First-principles data

r²SCAN+rVV10 predicts that a shorted FeCAP made of (001)-oriented Pca21 Hf₀.₅Zr₀.₅O₂ and W(110) electrodes (8 cation planes thick, ordered alloy, bcc W strained to fit the film, single domain, polarization counted from cubic fluorite, with Si in place of all the outermost cations at its top interface, polarized away from the top interface, at the interface that the polarization points toward) (remark: not checked against measurements; an interface reacted) has an out-of-plane separation Δz between the film's outermost cations and the electrode's terminating plane of 2.56 Å, a Δz_buckling (first electrode layer) of 0.33 Å, a net charge of the nearer electrode half by Bader partitioning, normalised to interface area of -0.05 e/nm², a ⟨q_Bader⟩ of the film's outermost O atoms of -1.26 e and a Δz_max of the film's O beyond its outermost cations of 0.91 Å.